First-principles data

compound  system  method  remark  result
SiO2(101) surface (α-cristobalite) bearing 4.9 OH/nm² as single silanols  reaction O-H* + B2H6 → O-B2H5* + H2 (first ligand exchange), periodic surface cell, 1.63 nm²  rev-vdW-DF2//r2SCAN+rVV10  not checked against measurements  precursor-state adsorption energy before reaction (negative = bound) -0.26 eV; reaction energy for the lowest-energy site found, between separated reactants and separated products -0.87 eV
Cl-covered Si(001)-2×1, strained by −1.5% in its plane  reaction SiH4(g) + Cl* → H* + SiH3Cl(g) (exchange with a surface group; the two bonds swap partners) at a surface Si atom, 2.29 nm² cell  rev-vdW-DF2//r2SCAN+rVV10  not checked against measurements  precursor-state adsorption energy before reaction (negative = bound) -0.13 eV; reaction energy ΔE, separated reactants → separated products 0.00 eV; ΔE_rxn from the separated reactants to the adsorbed products, prior to desorption 0.20 eV
mixed-dimer (2×4) reconstruction of clean InP(001)  reaction Zn(CH3)2(g) → ZnCH3* + CH3* (dissociative adsorption; ZnCH3 goes to the P atom and CH3 to the In atom) at the two atoms of one dimer (bare In and bare P), periodic surface cell, 2.77 nm²  HSE06-D3(BJ)//r2SCAN+rVV10  not checked against measurements  precursor-state adsorption energy before reaction (negative = bound) -0.70 eV; overall reaction energy, from the separated reactants to the product -1.29 eV
otherwise H-passivated Si(001)-2×1 surface  reaction Ga(CH3)3(g) → Ga(CH3)2* + CH3* (dissociative adsorption; Ga(CH3)2 goes to the Ge atom and CH3 to the Si atom) at the two atoms of one dimer (bare Si and bare Ge), periodic surface cell, 2.36 nm²  HSE06-D3(BJ)//r2SCAN+rVV10 with a ωB97M-V cluster correction  not checked against measurements  precursor-state adsorption energy before reaction (negative = bound) -0.72 eV; overall reaction energy, from the separated reactants to the product -2.84 eV
clean Ru(0001)  reaction AlCl3 → AlCl2* + Cl* (dissociative adsorption), periodic surface cell, 1.01 nm²  r2SCAN+rVV10  not checked against measurements  precursor-state adsorption energy before reaction (negative = bound) -2.63 eV; overall reaction energy, from the separated reactants to the product -2.91 eV; reaction energy relative to the separated reactants, product at the best site found -2.97 eV
otherwise H-passivated 4H-SiC(000-1) surface with bilayer-high steps  reaction SiCl4(g) → SiCl3* + Cl* (dissociative adsorption) at two neighbouring atoms of a step's edge (bare Si and bare Si), periodic surface cell, 2.62 nm²  r2SCAN+rVV10  not checked against measurements; a structure isn't fully relaxed; its electronic state is in doubt  precursor-state adsorption energy before reaction (negative = bound) -0.40 eV; overall reaction energy, from the separated reactants to the product -3.04 eV
GaN(0001), with three Cl for every four top Ga atoms  etch step *GaCl + HCl(g) → *GaCl-Cl + H (on 1 N) (HCl splitting its H-Cl bond), initial first coordination shell of one N: four Ga neighbors at 1.93, 1.94, 1.95, 1.98 Å, in-plane cell area 1.05 nm²  rev-vdW-DF2//r2SCAN+rVV10  not checked against measurements; the polar slab has an unscreened field  adsorption energy of the unreacted molecule (negative = exothermic) -0.18 eV; reaction energy ΔEr from the isolated reactants to the product 0.97 eV
uncovered monoclinic HfO2 (-111)  ligand transfer O* + NbF5 → O-NbF4* + F*, which hands F to a top Hf atom (originally bonded to 6 O), 1.31 nm^2 surface supercell  RPBE//r2SCAN+rVV10  not checked against measurements  adsorption energy of the unreacted molecule (negative = exothermic) -1.73 eV; reaction energy ΔEr from the isolated reactants to the product -1.38 eV; reaction energy relative to the separated reactants, at the most favorable site found -1.66 eV
beta-Si3N4 (0001) surface, 6.0 NH2/nm² + 6.0 NH/nm²  reaction N-MoCl4* + NH3 → N-MoCl3(NH2)* + HCl (co-reactant's ligand exchange; following N-H* + MoCl5 → N-MoCl4* + HCl; the grafted Mo is bonded to one N of the surface; one surface proton has also moved), periodic surface cell, 1.50 nm²  HSE06-D3(BJ)//r2SCAN+rVV10  not checked against measurements  precursor-state adsorption energy before reaction (negative = bound) -0.83 eV
bare GaAs(001)-c(4×4) (β structure)  reaction H2S(g) → SH* + H* (dissociative adsorption) at the two atoms of one dimer (bare As and bare As), central dimer of the block, 1.28 nm² surface cell  RPBE//r2SCAN+rVV10  not checked against measurements  precursor-state adsorption energy before reaction (negative = bound) 0.09 eV; overall reaction energy, from the separated reactants to the product 1.23 eV
hydroxylated anatase TiO2 (001) surface, 4.7 terminal OH nm⁻²  etch step HBr(g) → Br (on 1 Ti) + H (on 1 O) (HBr splitting its H-Br bond, starting over Ti and O), 1.28 nm^2 surface supercell  HSE06-D3(BJ)//r2SCAN+rVV10  not checked against measurements  adsorption energy of the unreacted molecule (negative = exothermic) -0.35 eV; reaction energy ΔEr from the isolated reactants to the product -0.59 eV
Ge(100)-(2×1), OH + H on every dimer, non-alternating (all OH on the same side of the dimer row)  reaction O-H* + Ti(OiPr)4 → O-Ti(OiPr)3* + iPrOH (first ligand exchange), periodic surface cell, 1.28 nm²  HSE06-D3(BJ)//r2SCAN+rVV10  not checked against measurements  precursor-state adsorption energy before reaction (negative = bound) -1.35 eV; reaction energy ΔE, separated reactants → separated products -1.00 eV; reaction energy for the lowest-energy site found, between separated reactants and separated products -1.05 eV; ΔE_rxn from the separated reactants to the adsorbed products, prior to desorption -1.39 eV; desorption energy of the gas-phase product 0.39 eV
unfunctionalized a-Al2O3  reaction HfCl4 → HfCl3* + Cl* (dissociative adsorption), slab area 1.11 nm² per cell  rev-vdW-DF2//r2SCAN+rVV10  not checked against measurements; one patch of a glass that a learned potential made  energy of adsorption of the unreacted species (exothermic taken as negative) -2.85 eV; ΔE from reactants at infinite separation to product -2.99 eV
fluorinated rutile SnO2(110), with 4.7 terminal F and 4.7 bridging F per nm²  etch step *SnF + HF(g) → *SnF-F + H (on 1 O) (HF splitting its H-F bond), 1.29 nm² cell  r2SCAN+rVV10  not checked against measurements; sensitive to the slab's thickness  adsorption energy of the pre-reaction complex (negative if exothermic) -0.49 eV; energy of the product state with respect to the non-interacting reactants 0.99 eV
amorphous Ta2O5 with 4.7 OH/nm²  reaction O-H* + AlMe2Cl → O-AlMeCl* + CH4 (first ligand exchange), periodic surface cell, 1.27 nm²  HSE06-D3(BJ)//r2SCAN+rVV10  not checked against measurements; one patch of a glass that a learned potential made; other bonds change too  precursor-state adsorption energy before reaction (negative = bound) -2.37 eV
amorphous InGaZnO4 with 6.9 OH per nm²  reaction O-H* + Hf(NMe2)4 → O-Hf(NMe2)3* + HNMe2 (first ligand exchange), 1.16 nm² cell  rev-vdW-DF2//r2SCAN+rVV10  not checked against measurements; a more strongly bound state lies off this path; one patch of a glass that a learned potential made  precursor-state adsorption energy before reaction (negative = bound) -1.51 eV